Formula & Symmetry & System & Theory & Remark & Result \\
\hline
NbMo$_4$ & Fmmm, #69 & (010) face, 4.5 Å thick film & DFT-LDA & - & work function Φ 4.42 eV \\
Ti5O2 & - & (001) film, about 8 Å thick, with Zr for the outermost Ti & HSE06 hybrid DFT & - & work function Φ 2.88 eV \\
Ta$_3$NbCr$_8$ & P$\bar{4}$m2, #115 & - & r2SCAN meta-GGA & - & theoretical bandgap 0.00 eV \\
CsRb$_4$Br$_5$ & Immm, #71 & (010) face, 10.4 Å thick film & HSE12s & - & ionization energy 6.63 eV \\
Bi3SeS3 & P21/m & - & GGA-PBEsol & - & B$_0$ 41 GPa \\
La$_2$PtPd$_3$Al$_4$ & P$\bar{4}$m2, #115 & $\mathrm{Ga_{Al}}$ (site 2 of 3), 1/16 substitution & r2SCAN+rVV10 & - & density of states within about 0.4 eV of the Fermi energy 0.681 states/eV per atom \\
PdAl$_3$ & Pnma, #62 & neutral $\mathrm{V_{Al}}$ (site 2 of 2), Pd-rich environment, 32 atoms per supercell & SCAN+rVV10 & doubtful: it includes the strain energy of another functional's geometry & formation energy E$_f$ 0.79 eV \\
ScPt$_4$Al$_3$ & R$\bar{3}$m, #166 & (11$\bar{2}$0) face, 6.4 Å thick film & HSE12s & - & work function Φ 4.51 eV \\
full-Heusler FeCo$_2$Ga & - & $\mathrm{Mo_{Fe}}$, 1/8 substitution & r2SCAN+rVV10 & - & energy of substitution 0.80 eV \\
Y$_2$Ir$_3$PdGa$_4$ & P$\bar{4}$m2, #115 & neutral $\mathrm{V_{Ga}}$ (site 1 of 3), 30-atom simulation cell, with respect to the elemental phases & r2SCAN meta-GGA & - & formation energy E$_f$ 1.63 eV \\
cobalt phosphoselenide & P2$_1$/c, #14 & (100) face, 5.5 Å thick film & HSE06 hybrid DFT & - & theoretical bandgap 0.76 eV \\
AuCoS2 & R-3m & (10-10) surface, 3.8 Å film & r2SCAN meta-GGA & - & work function Φ 5.56 eV \\
K$_2$Mg$_2$AsBi & P4mm, #99 & - & DFT-LDA & doubtful & orientationally averaged effective hole mass (harmonic average) 0.464 mₑ \\
YRhPdIn & F$\bar{4}$3m, #216 & - & r2SCAN+D3(BJ)-ATM+SOC & - & atomic volume 18.4 Å³ per atom \\
GaAlAsSb & P3m1, #156 & neutral $\mathrm{Ga_{Sb}}$ (next to 4 Ga), 36-atom simulation cell, with respect to the elemental phases & PET-OMat-S (machine-learned potential) & - & formation energy E$_f$ 0.94 eV \\
TiMo$_2$Si$_2$C$_5$ & P3m1, #156 & neutral $\mathrm{V_{C}}$ (site 1 of 5), 40-site supercell & GGA-PBEsol & - & density of states within about 0.4 eV of the Fermi energy 0.509 states/eV per atom \\